formula  space group  system  theory  remark  result
monoclinic NaY(PO4)F  C2/m  (001) facet, terminated by a half-occupied layer of Na2O2, with PO beneath  r2SCAN meta-GGA  -  position of filled surface states above the valence band edge 0.60 eV; E_CBM − ESS (lowest unoccupied surface state) 0.69 eV; directionally averaged tensile surface stress 1.9 N/m
Sm2(CN2)3  C2/m  (010) surface, ending in Sm2(CN2)3 over Sm2(CN2)3  r2SCAN meta-GGA  4f levels left out  position of filled surface states above the valence band edge 0.36 eV; E_CBM − ESS (lowest unoccupied surface state) 0.13 eV; directionally averaged tensile surface stress 0.0 N/m
monoclinic Rb3BP2  C2/c  (110) facet, RbP-terminated, with Rb beneath  r²SCAN+rVV10  -  position of filled surface states above the valence band edge 0.19 eV; E_CBM − ESS (lowest unoccupied surface state) 0.20 eV; directionally averaged tensile surface stress 0.1 N/m
orthorhombic Na3VOS3  Cmc21  (110) facet, NaS-terminated, with Na beneath  r2SCAN meta-GGA  -  position of filled surface states above the valence band edge 0.21 eV; directionally averaged tensile surface stress 0.1 N/m
triclinic Li3Ga(BO3)2  P-1  (100) facet, O-terminated, with Li2B, O and O beneath  r2SCAN meta-GGA  -  position of filled surface states above the valence band edge 0.13 eV; directionally averaged tensile surface stress -0.1 N/m
orthorhombic cesium tetrabromoaluminate  Pnma  (001) facet, Br-terminated, with Br and CsBr2 beneath  r²SCAN+rVV10  -  position of filled surface states above the valence band edge 0.22 eV; directionally averaged tensile surface stress 0.1 N/m
rhombohedral Ba2CaC6O6N6  R-3  (01-15) facet, O-terminated, with O and N beneath  r2SCAN meta-GGA  -  position of filled surface states above the valence band edge 0.52 eV; directionally averaged tensile surface stress 0.2 N/m
tetragonal Ba2CoF6  I4/mmm  (102) facet, terminated by a half-occupied layer of F, with Ba beneath  r²SCAN+U  -  position of filled surface states above the valence band edge 0.23 eV; E_CBM − ESS (lowest unoccupied surface state) 0.32 eV; directionally averaged tensile surface stress 0.7 N/m